First-principles data

## ZnInGaO4 (indium gallium zinc oxide) (space group R3m), Sc-for-Ga substitution
DFT (r2SCAN) results
distance from the Sc atom to its nearest neighbour, O (charge 0): 2.00 Å
displacement of the Sc atom from the lattice site (charge 0): 0.02 Å